Simulation summary

[HSE06] CuNiZr₄ (I422): DOS near E_F (about ±0.2 eV) = 0.649 states/eV per atom
[r²SCAN] Ni₄Pt₂CoFe (P4̄m2): D_calc = 12.66 g/cm3, mean distance to the closest neighbouring atom = 2.560 Å, length of lattice vector a = 3.677 Å, c lattice constant = 14.36 Å, average distance from the Co site to its 12 nearest neighbors = 2.572 Å